Simulation summary

BaWSe4 in I4_1/amd; HSE06 hybrid DFT; heat of formation: -0.94 eV per atom
RbBiIn2Cl6 in R3; HSE06 hybrid DFT; heat of formation: -1.19 eV per atom